Simulation summary

Al$_{5}$Cu$_{2}$Ag$_{2}$Ni (Cm) by HSE06 hybrid DFT => computed energy gap 0.00 eV
BaP3 (C2/m) by B3PW91 => computed energy gap 1.67 eV
Al$_{2}$Nb$_{3}$C (P4$_{1}$32), (001) surface, slab thickness = 3.5 Å by HISS => computed energy gap 0.00 eV
Sn$_{6}$Ru$_{4}$Sc (I$\bar{4}$2m), (100) surface, slab thickness = 10.2 Å by HSE06 hybrid DFT => computed energy gap 0.00 eV
NiFeHfSi$_{2}$ (I$\bar{4}$m2), (100) surface, slab thickness = 5.5 Å by HISS => computed energy gap 0.00 eV
InGa3Sc2N6 (R3) by DFT (PBEsol) => computed energy gap 1.90 eV
V9Mo2 (C2/m) by r2SCAN meta-GGA => computed energy gap 0.00 eV
Ni$_{2}$W (P6/mmm), (10$\bar{1}$0) surface, slab thickness = 3.5 Å by WC => computed energy gap 0.00 eV
Mo$_{3}$Ti$_{5}$ (P4/mmm), (110) surface, slab thickness = 9.0 Å by HSE06 hybrid DFT => computed energy gap 0.00 eV; vs observed: bulk Ti0.625Mo0.375 (alloy, bcc, Im-3m): band gap = 0 eV (a metal, no gap)
Ga$_{2}$CuAsSe$_{2}$ (Cmc2$_{1}$), (010) surface, slab thickness = 10.3 Å by PBEsol+D3(BJ) => computed energy gap 0.80 eV
Al$_{4}$AuSc$_{5}$ (P4/mmm), (101) surface, slab thickness = 9.9 Å by DFT-LDA => computed energy gap 0.00 eV
Rb4IrO4 (I4/m), (100) surface, 12.2 Å film by HISS (remark: not the ground state) => computed energy gap 1.82 eV
hexagonal close-packed Sn by HSE06 hybrid DFT => computed energy gap 0.00 eV; vs observed: Sn (α): band gap = 0.0 eV (0 K, direct)
Ru2AgCu3 (Pm) by DFT (PBEsol) => computed energy gap 0.00 eV
CoZrC (P$\bar{6}$2m) by DFT (PBEsol) => computed energy gap 0.00 eV
HfB (Cmcm) by optB86b-vdW => computed energy gap 0.00 eV; vs observed: HfB (phase not stated): band gap = 0 eV (a metal, no gap)